crystal & symmetry & functional & result \\
\hline
Ba2CePtO6 & #225 & r2SCAN shifted to the HSE06 gap & refractive index in the long-wavelength limit 2.28; optical dielectric constant 5.19; 589 nm refractive index 2.38; Abbe's number 15; energy at which direct absorption first reaches 1 per micrometre 3.45 eV; calculated absorption edge offset above Eg 0.29 eV \\
K3ZnBr5 & I4/mcm & r2SCAN+rVV10 shifted to the HSE06 gap & refractive index in the long-wavelength limit 1.73; optical dielectric constant 3.00; 589 nm refractive index 1.76; long-wavelength refractive-index anisotropy 0.013; birefringence Δn at 589 nm 0.014; Abbe's number 35 \\
Na2CeVO4 & #10 & r2SCAN+U shifted to the HSE06 gap & refractive index in the long-wavelength limit 2.22; optical dielectric constant 4.92; 589 nm refractive index 2.92; long-wavelength refractive-index anisotropy 0.651; birefringence Δn at 589 nm 1.696; energy at which direct absorption first reaches 1 per micrometre 1.89 eV \\
SrSnVF6 & #163 & r2SCAN+U shifted to the HSE06 gap & refractive index in the long-wavelength limit 1.66; optical dielectric constant 2.76; 589 nm refractive index 1.71; long-wavelength refractive-index anisotropy 0.013; birefringence Δn at 589 nm 0.014; energy at which direct absorption first reaches 1 per micrometre 2.57 eV \\
ZnSb2 & #96 & r2SCAN+rVV10 shifted to the HSE06 gap & refractive index in the long-wavelength limit 3.51; optical dielectric constant 12.3; 589 nm refractive index 4.54; long-wavelength refractive-index anisotropy 0.053; birefringence Δn at 589 nm 0.161; energy at which direct absorption first reaches 1 per micrometre 1.52 eV \\
Li3CmS3 & R-3 & r2SCAN shifted to the HSE06 gap & refractive index in the long-wavelength limit 2.14; optical dielectric constant 4.58; 589 nm refractive index 2.22; long-wavelength refractive-index anisotropy 0.015; birefringence Δn at 589 nm 0.016; Abbe's number 19 \\
CsMgInCl6 & #149 & r2SCAN+rVV10 shifted to the HSE06 gap & refractive index in the long-wavelength limit 1.65; optical dielectric constant 2.71; 589 nm refractive index 1.67; long-wavelength refractive-index anisotropy 0.004; birefringence Δn at 589 nm 0.005; Abbe's number 41 \\
Tl2Ag2USe4 & #12 & r2SCAN+rVV10 shifted to the HSE06 gap & refractive index in the long-wavelength limit 2.92; optical dielectric constant 8.51; 589 nm refractive index 3.33; long-wavelength refractive-index anisotropy 0.136; birefringence Δn at 589 nm 0.345; energy at which direct absorption first reaches 1 per micrometre 1.69 eV \\
C12H40As2Mn3N8S8 & P-1 & r2SCAN+rVV10 shifted to the HSE06 gap & refractive index in the long-wavelength limit 1.86; optical dielectric constant 3.46; 589 nm refractive index 1.92; long-wavelength refractive-index anisotropy 0.056; birefringence Δn at 589 nm 0.079; energy at which direct absorption first reaches 1 per micrometre 3.06 eV \\
RbThTcN4 & #11 & r2SCAN shifted to the HSE06 gap & refractive index in the long-wavelength limit 2.34; optical dielectric constant 5.48; 589 nm refractive index 2.50; long-wavelength refractive-index anisotropy 0.392; birefringence Δn at 589 nm 0.517; Abbe's number 9.3 \\
KLiMnBr6 & P312 & r2SCAN+U+rVV10 shifted to the HSE06 gap & refractive index in the long-wavelength limit 2.27; optical dielectric constant 5.13; 589 nm refractive index 2.31; long-wavelength refractive-index anisotropy 0.196; birefringence Δn at 589 nm 0.143; energy at which direct absorption first reaches 1 per micrometre 1.43 eV \\
Rb3AuI2 & #71 & r2SCAN+rVV10 shifted to the HSE06 gap & refractive index in the long-wavelength limit 1.83; optical dielectric constant 3.35; 589 nm refractive index 1.91; long-wavelength refractive-index anisotropy 0.002; birefringence Δn at 589 nm 0.007; Abbe's number 14 \\
Nb3SI4Cl3 & #156 & r2SCAN+rVV10 shifted to the HSE06 gap & refractive index in the long-wavelength limit 2.74; optical dielectric constant 7.49; 589 nm refractive index 2.81; long-wavelength refractive-index anisotropy 0.505; birefringence Δn at 589 nm 0.028; energy at which direct absorption first reaches 1 per micrometre 1.67 eV \\
Sr6Ge2NF & Fm-3m & r2SCAN+rVV10 shifted to the HSE06 gap & refractive index in the long-wavelength limit 3.98; optical dielectric constant 15.9; 589 nm refractive index 3.25; energy at which direct absorption first reaches 1 per micrometre 0.38 eV; calculated absorption edge offset above Eg 0.01 eV; energy at which direct absorption first reaches 10 per micrometre 1.05 eV \\
Tl3Y3HfS8 & #166 & r2SCAN+rVV10 shifted to the HSE06 gap & refractive index in the long-wavelength limit 2.53; optical dielectric constant 6.38; 589 nm refractive index 2.72; long-wavelength refractive-index anisotropy 0.069; birefringence Δn at 589 nm 0.096; energy at which direct absorption first reaches 1 per micrometre 2.81 eV \\
Rb3KMo2O8 & #164 & r2SCAN shifted to the HSE06 gap & refractive index in the long-wavelength limit 1.73; optical dielectric constant 3.00; 589 nm refractive index 1.76; long-wavelength refractive-index anisotropy 0.035; birefringence Δn at 589 nm 0.038; Abbe's number 36 \\